Calculated properties

According to r2SCAN+rVV10, C₁₈H₁₄ClNO₄ (space group P1̄, triclinic) has a number of electrons in occupied 2p states per N atom of 3.3, a centroid of the occupied N 2p PDOS (E_VBM = 0) of -6.30 eV, a number of electrons in occupied 3p states per Cl atom of 5.2 and a centroid of the occupied Cl 3p PDOS (E_VBM = 0) of -2.64 eV.

At the r2SCAN level, Y₂Ag₂Sn₃ (space group Cmcm, orthorhombic) shows a number of electrons in occupied 4d states per Y atom of 2.1, a DOS-weighted average of E − E_F over occupied Y 4d states of -2.37 eV, a number of electrons in occupied 4d states per Ag atom of 9.8, a DOS-weighted average of E − E_F over occupied Ag 4d states of -5.70 eV, a number of electrons in occupied 5s states per Sn atom of 1.4 and a DOS-weighted average of E − E_F over occupied Sn 5s states of -8.07 eV.

At the r2SCAN+U level, ε-FeO(OH) (space group Pmn2₁, orthorhombic) shows a number of electrons in occupied 3d states per Fe atom of 5.6, a centroid of the occupied Fe 3d PDOS (E_VBM = 0) of -5.76 eV, a number of electrons in occupied 2p states per O atom of 5.1, a centroid of the occupied O 2p PDOS (E_VBM = 0) of -3.37 eV, a number of electrons in occupied 1s states per H atom of 0.3 and a centroid of the occupied H 1s PDOS (E_VBM = 0) of -6.41 eV.

According to r2SCAN, CaTa₄O₈ (space group Cm, monoclinic) has a number of electrons in occupied 5d states per Ta atom of 2.8, a DOS-weighted average of E − E_F over occupied Ta 5d states of -5.75 eV, a number of electrons in occupied 2p states per O atom of 4.9 and a DOS-weighted average of E − E_F over occupied O 2p states of -6.53 eV.

At the r2SCAN level, ZrTi2SnC (space group P4/mmm) shows a number of electrons in occupied 5p states per Sn atom of 3.1, a DOS-weighted average of E − E_F over occupied Sn 5p states of -3.26 eV, a number of electrons in occupied 2p states per C atom of 3.4 and a DOS-weighted average of E − E_F over occupied C 2p states of -3.75 eV.

At the r2SCAN+rVV10 level, Sr₆RhIr (space group C2/m, monoclinic) shows a number of electrons in occupied 4d states per Rh atom of 9.2, a DOS-weighted average of E − E_F over occupied Rh 4d states of -1.48 eV, a number of electrons in occupied 5d states per Ir atom of 9.0 and a DOS-weighted average of E − E_F over occupied Ir 5d states of -1.59 eV.

At the r2SCAN+rVV10 level, Rb₂HgZrCl₆ (space group R3̄, rhombohedral) shows a number of electrons in occupied 4p states per Rb atom of 6.0, a centroid of the occupied Rb 4p PDOS (E_VBM = 0) of -10.13 eV, a number of electrons in occupied 5d states per Hg atom of 10, a centroid of the occupied Hg 5d PDOS (E_VBM = 0) of -4.32 eV, a number of electrons in occupied 4d states per Zr atom of 2.4 and a number of electrons in occupied 3p states per Cl atom of 5.5.

At the r2SCAN+rVV10 level, C₁₂H₁₅N₅O₃ (space group P1̄, triclinic) shows a number of electrons in occupied 2p states per C atom of 2.6, a centroid of the occupied C 2p PDOS (E_VBM = 0) of -5.43 eV, a number of electrons in occupied 1s states per H atom of 0.6, a centroid of the occupied H 1s PDOS (E_VBM = 0) of -5.55 eV, a number of electrons in occupied 2p states per O atom of 4.7 and a centroid of the occupied O 2p PDOS (E_VBM = 0) of -3.09 eV.

At the r2SCAN level, Hf4FePd (space group P4/mcc) shows a number of electrons in occupied 5d states per Hf atom of 3.0, a DOS-weighted average of E − E_F over occupied Hf 5d states of -1.72 eV, a number of electrons in occupied 3d states per Fe atom of 6.9, a DOS-weighted average of E − E_F over occupied Fe 3d states of -1.87 eV, a number of electrons in occupied 4d states per Pd atom of 9.2 and a DOS-weighted average of E − E_F over occupied Pd 4d states of -4.04 eV.

At the r2SCAN level, Sr₃In₁₁ (space group Immm, orthorhombic) shows a number of electrons in occupied 5s states per In atom of 1.2, a DOS-weighted average of E − E_F over occupied In 5s states of -5.46 eV, a number of electrons in occupied 5p states per In atom of 2.2 and a DOS-weighted average of E − E_F over occupied In 5p states of -2.94 eV.

At the r2SCAN level, MgPtTaO₆ (space group P4₂nm, tetragonal) shows a number of electrons in occupied 5d states per Pt atom of 7.3, a DOS-weighted average of E − E_F over occupied Pt 5d states of -4.36 eV, a number of electrons in occupied 5d states per Ta atom of 2.3, a DOS-weighted average of E − E_F over occupied Ta 5d states of -4.31 eV, a number of electrons in occupied 2p states per O atom of 5.0 and a DOS-weighted average of E − E_F over occupied O 2p states of -3.20 eV.

According to r2SCAN, ZrOSe (space group P213) has a number of electrons in occupied 4d states per Zr atom of 2.0, a centroid of the occupied Zr 4d PDOS (E_VBM = 0) of -3.60 eV, a number of electrons in occupied 2p states per O atom of 4.9, a centroid of the occupied O 2p PDOS (E_VBM = 0) of -4.21 eV, a number of electrons in occupied 4p states per Se atom of 4.6 and a centroid of the occupied Se 4p PDOS (E_VBM = 0) of -1.94 eV.